{"compound": "TaMo", "space_group": "Cmmm", "method": "GGA-PBEsol", "density of electronic states g(E) within roughly 0.2 eV on either side of the Fermi level [states/eV per atom]": 0.721, "average v_F [10⁵ m/s]": 6.498}
{"compound": "LiOsO3 (11-20)", "space_group": "R-3c", "system": "10.2 Å film", "method": "GGA-PBE", "density of electronic states g(E) within roughly 0.2 eV on either side of the Fermi level [states/eV per atom]": 0.446}